DFT results

At the HSE level, NaBaBi (space group P-62m) shows a calculated least direct gap of 0.84 eV, a density of 5.51 g/cm³ and an energy above competing phases of -77 meV/atom.

According to optB86b-vdW, BiSb$_{4}$Te$_{7}$ (space group #164) has a magnetic moment of 0.0 μB per atom.

According to HSE, LaGeSbO6 (space group P312) has a calculated least direct gap of 5.72 eV and a calculated band gap with spin-orbit coupling of 5.52 eV.

According to HSE, Na2Sr3P4 (space group P21/c) has a calculated band gap of 1.6 eV.

At the r²SCAN level, NbAs (space group #62) shows a magnetic moment of 0.0 μB per atom.

According to r²SCAN+rVV10, LaNbGe$_{3}$ (space group #194) has a bulk modulus of 112 GPa.

At the r²SCAN with the coupling to phonons level, PrZrN$_{2}$ (space group #166) shows a Sommerfeld coefficient γ in r2SCAN, with any correction for spin-orbit coupling of 3.70 mJ/(mol K²).

According to r²SCAN, the FeRh$_{3}$Al$_{4}$(110) surface (space group #123) has a work function of 4.8 eV.

At the anisotropic Eliashberg theory in r²SCAN level, CuAl$_{2}$Se$_{4}$ (space group #121) shows a superconducting temperature by anisotropic Eliashberg theory in r2SCAN, with any correction for spin-orbit coupling of 0.0 K.

According to G0W0@r²SCAN, BaCdBi$_{2}$ (space group #139) has a narrowing of the bands at the Fermi level by G0W0 from r2SCAN of -6 %, an occupied bandwidth by G0W0 from r2SCAN of 4.92 eV and a quasiparticle weight Z at the Fermi level by G0W0 from r2SCAN of 0.703.

According to HSE, Ho2 O2 Pb1 (space group I4/mmm) (remark: 4f levels left out) has a calculated band gap of 0.0 eV.

At the r²SCAN+rVV10 level, AsSe$_{2}$ (space group #5) shows a lattice thermal conductivity along a at 300 K by the Boltzmann equation in r2SCAN of 1.45 W/(m K), a lattice thermal conductivity along b at 300 K by the Boltzmann equation in r2SCAN of 1.28 W/(m K), a lattice thermal conductivity along c at 300 K by the Boltzmann equation in r2SCAN of 0.66 W/(m K), a free path beyond which half of the heat is carried at 300 K by the Boltzmann equation in r2SCAN of 9.9 nm, a mean lattice thermal conductivity with one isotope of each element at 300 K by the Boltzmann equation in r2SCAN of 1.02 W/(m K) and a share of the heat-carrying phonons' scattering that is by four-phonon collisions at 300 K by the Boltzmann equation in r2SCAN of 16.9 %.

At the HSE level, BaLu$_{2}$O$_{4}$ (space group #63) shows a lattice thermal conductivity along a at 300 K by the Boltzmann equation in HSE06 of 9.25 W/(m K), a lattice thermal conductivity along b at 300 K by the Boltzmann equation in HSE06 of 5.95 W/(m K), a lattice thermal conductivity along c at 300 K by the Boltzmann equation in HSE06 of 5.63 W/(m K), a free path beyond which half of the heat is carried at 300 K by the Boltzmann equation in HSE06 of 25.0 nm, a mean lattice thermal conductivity with one isotope of each element at 300 K by the Boltzmann equation in HSE06 of 6.96 W/(m K) and a share of the heat-carrying phonons' scattering that is by four-phonon collisions at 300 K by the Boltzmann equation in HSE06 of 6.9 %.

At the HSE level, Mg2Ge3O8 (space group P4332) shows a calculated least direct gap of 5.45 eV, a calculated band gap with spin-orbit coupling of 5.40 eV, a density of 4.68 g/cm³ and an energy above competing phases of 37 meV/atom.

According to r²SCAN, Hf3C2S (space group P63/mmc) has a formation energy of -1.4 eV per atom.

According to r²SCAN, the rock-salt HoSe(100) surface has a work function of 2.8 eV.

At the r²SCAN level, Sc$_{5}$TeSe$_{5}$ (space group #12) shows a volume of 23 Å³ per atom.

At the r²SCAN level, MgZn$_{2}$Te$_{3}$ (space group #9) shows a lattice thermal conductivity in its best direction at 300 K by the Boltzmann equation in r2SCAN of 12.70 W/(m K).

At the r²SCAN+rVV10 level, Y$_{3}$Pd$_{2}$Au$_{3}$ (space group #189) shows a shear modulus of 35 GPa and a Young's modulus of 94 GPa.

At the r²SCAN+rVV10, from the Fermi surface level, FeB-type YPt shows a mean plasma frequency of 3.86 eV.

According to r²SCAN, Pd$_{6}$Ag$_{3}$Sb (space group #11) has a magnetic moment of 0.0 μB per atom.

At the r²SCAN level, ScGaN$_{2}$ (space group #33) shows a magnetic moment of 0.0 μB per atom.

According to Meep, on r²SCAN with the gap of HSE06, CaSc$_{2}$O$_{4}$ (space group #64) has a wire-grid extinction ratio at 193 nm of 4.0 dB and a wire-grid transmittance at 193 nm of 70 %.

At the r²SCANh level, lithium nitrate (space group R-3c) shows an electronic permittivity of 2.51, a lowest optical vibration at Γ of 138 cm⁻¹ and a highest vibration at Γ, with the longitudinal shift of 1543 cm⁻¹.

According to r²SCAN+rVV10, HgPb$_{2}$Sb$_{2}$ (space group #166) has a magnetic moment of 0.0 μB per atom.

According to r²SCAN, the (401) surface of Y2B4C (space group Pbam) has a surface energy of 1.8 J/m².

According to G0W0@r²SCAN, geikielite (MgTiO$_{3}$) (space group #148) has a calculated least direct gap by G0W0 with spin-orbit coupling of 5.93 eV and a calculated excess of the least direct gap over the band gap by G0W0 with spin-orbit coupling of 0.02 eV.

At the PBE0, of the electrons alone, at long wavelengths level, Ba$_{3}$La$_{4}$O$_{9}$ (space group #146) shows a birefringence of 0.011 and a refractive index of 1.925.

According to HSE, SrAgO2 (space group C2/m) has a magnetic moment of 0.0 μB per atom.

At the r²SCAN level, PrIrIn$_{2}$ (space group #63) (remark: 4f moments left out) shows a magnetic moment of 0.0 μB per atom.

According to r²SCANh, Pb$_{2}$ZrTiO$_{6}$ (space group #107) has a formation energy of -2.6 eV per atom.

At the r²SCAN, on the structure from r²SCAN+rVV10, of the electrons alone, at long wavelengths level, SnTe (space group #62) shows a refractive index in r2SCAN of 4.494 and a birefringence in r2SCAN of 0.739. In experiments on SnTe (rock salt, Fm-3m), the refractive index is 6.5 (300 K).